formula & space group & case & theory & remark & highest Γ-point phonon frequency [1/cm] \\
\hline
GeIrSi & No. 31 & - & r2SCAN & without LO-TO splitting & 444 \\
Co$_{2}$GaHf & No. 123 & +1.5% (001) biaxial strain & PBEsol & without LO-TO splitting & 229 \\